{"formula": "γ-palladous chloride", "sg": "P2₁/c", "case": "T = 600 K", "xc": "r²SCAN+rVV10", "upper cut-off frequency enclosing 50% of the integrated spectral thermal conductivity κ(ω) for 100 nm grains [1/cm]": 63, "upper cut-off frequency enclosing 90% of the integrated spectral thermal conductivity κ(ω) for 100 nm grains [1/cm]": 156}
{"formula": "tetragonal InAgGeTe₄", "sg": "I4̄", "case": "T = 300 K", "xc": "r²SCAN+rVV10", "upper cut-off frequency enclosing 50% of the integrated spectral thermal conductivity κ(ω) for 100 nm grains [1/cm]": 31, "upper cut-off frequency enclosing 90% of the integrated spectral thermal conductivity κ(ω) for 100 nm grains [1/cm]": 54}
{"formula": "cubic Cr₄InNiSe₈", "sg": "F4̄3m", "case": "T = 600 K", "xc": "DFT-r2SCAN", "upper cut-off frequency enclosing 50% of the integrated spectral thermal conductivity κ(ω) for 100 nm grains [1/cm]": 54, "upper cut-off frequency enclosing 90% of the integrated spectral thermal conductivity κ(ω) for 100 nm grains [1/cm]": 127}
{"formula": "CsDyS2", "sg": "R-3m", "case": "at 600 K", "xc": "r²SCAN+rVV10", "upper cut-off frequency enclosing 50% of the integrated spectral thermal conductivity κ(ω) for 100 nm grains [1/cm]": 56, "upper cut-off frequency enclosing 90% of the integrated spectral thermal conductivity κ(ω) for 100 nm grains [1/cm]": 115}